We ran MS-B86bl on VPbO2 (R-3m) (+3% uniaxial strain along [1-100]) and found that its net spin moment is 0.46 μB per atom. We ran PET-MAD-S 1.6 (machine-learned potential) on SnGe12Si3 (P3m1) (remark: without LO-TO splitting) and found that its highest Γ-point phonon frequency is 394 1/cm. We ran DFT-PBEsol on Mg4ZnO5 (R-3m) (-1.6% biaxial strain in the (0001) plane) and found that its computed electronic band gap is 3.48 eV. We ran HSEsol on ThCr2Si2-type Ir2GdSi2 (-1% biaxial strain in the (001) plane) and found that its atomic volume is 15.9 Å³/atom.